Ni5Cu6(001) (C2/m), film thickness 10.7 Å by MS-PBEl (remark: doubtful: it includes the strain energy of another functional's geometry) → surface energy 2.2 J/m²
Zr6VGa2 (P-62m) by PBEsol+DMFT → calculated band gap 0.0 eV
BaCo2Ga5(100) (Immm), film thickness 6.1 Å by PBEsol → work function 3.7 eV
Au5Zn2(100) (C2/c), film thickness 12.7 Å by HSE06 → work function 4.6 eV
Ca2Ir2Al3(100) (C2/m), film thickness 9.4 Å by PET-MAD-S 1.6 (machine-learned potential) → surface energy 1.4 J/m²
FeCo4(110) (I4/m), film thickness 8.8 Å by PBEsol → work function 4.6 eV
HfNiAuAl (P-3m1) by r²SCAN+rVV10 → density of states within about 0.2 eV of the Fermi level 0.431 states/eV per atom
Mg2Cd2Zn3O7 (R3m), neutral v_Cd defect (site 2 of 2), 42-atom cell, chemical potentials of the pure elements by OFR2 (remark: doubtful: it includes the strain energy of another functional's geometry) → defect formation energy 4.5 eV
IrCo5Al6 (C2/m), Cu_Co defect (site 1 of 3), on 1 of 15 sublattice sites by PBEsol → density of states within about 0.4 eV of the Fermi level 0.482 states/eV per atom
V3Ir(110) (Fm-3m), film thickness 6.3 Å by PBEsol → density of states within about 0.2 eV of the Fermi level 1.223 states/eV per atom
Au3Al2(0001) (R-3m), film thickness 10.3 Å by r²SCAN+D4 → surface energy 1.1 J/m²
Hg4SSe2Te (I-42m), neutral Se_S defect, 32-atom cell, chemical potentials of the pure elements by r²SCAN+SOC (remark: doubtful: it includes the strain energy of another functional's geometry) → defect formation energy -0.1 eV
Nb6Mo6Pb2SiGe (R3) by r²SCAN+SOC → density of states within about 0.4 eV of the Fermi level 0.438 states/eV per atom
YCo3NiSn6 (Cm) by r²SCAN → volume 19 Å³ per atom
Ba2Pt6SiAs (R-3m) by MACE-MPA-0 (machine-learned potential) → energy of formation -0.7 eV per atom
CaCu4Si3 (P4/mmm), Sb_Si defect (5-fold site), on 1 of 12 sublattice sites by vdW-DF2 → density of states within about 0.4 eV of the Fermi level 0.341 states/eV per atom
HfFeGe (I4/mmm) by PBEsol → energy of formation -0.6 eV per atom
dimagnesium silicate (P-3m1), Mn_Mg defect (site 1 of 2), on 1 of 12 sublattice sites by vdW-DF-cx (remark: doubtful: it includes the strain energy of another functional's geometry) → substitution energy 3.2 eV
RbScTe2 (R3m), Se_Te defect (site 2 of 2), on 1 of 14 sublattice sites by HSE06 → calculated widest gap near the Fermi level 1.765 eV, calculated gap between filled and empty levels 1.765 eV
Pt5NiGe3 (Cm), neutral Pt-on-Ge antisite (next to 1 Ni and 8 Pt), 27-atom cell by HSE06 → density of states within about 0.4 eV of the Fermi level 0.309 states/eV per atom
WP2 (Cmc21), Mn substituting for W, 1 in 12 by HSE12 → density of states within about 0.4 eV of the Fermi level 0.107 states/eV per atom, spin polarisation near the Fermi level -14.04 %, net spin moment of the cell 1.169 μB, largest spin moment on one atom 2.365 μB
delta-lithium metaaluminate by HSE06 → lattice constant a 3.862 Å, lattice constant c 8.315 Å [measured: a = 3.887, c = 8.3 Å (δ)]
Zr3MoRh2 (P-3m1), Au_Rh defect (site 1 of 3), on 1 of 12 sublattice sites by r²SCAN → lattice constant a 4.668 Å, lattice constant c 11.40 Å, mean distance from the doped site to its 8 nearest neighbours 2.902 Å, change in volume per atom 0.721 %
Sr2LaAl2Ge4 (C2/m) by PBEsol → calculated band gap 0.0 eV